Calculated properties

| Formula | Symmetry | Case | Functional | Remark | Result |
|---|---|---|---|---|---|
| LaNiAg | P-62m | - | DFT-PBEsol | - | calculated bandgap energy 0.00 eV |
| Ga₂AlPAs₂ | Imm2, No. 44 | +2.4% axial strain in the [001] direction | DFT (LDA) | - | average volume per atom 21.7 Å3/atom |
| Ti₄Si₃Ge | P2/m, No. 10 | external pressure of 10 GPa | DFT-PBEsol | - | average volume per atom 13.6 Å3/atom |
| NaTl-type LiAl | - | +1% axial strain in the [001] direction | PET-OMAD-S (machine-learned potential) | without LO-TO splitting | highest optical phonon frequency at Γ 358 cm-1 |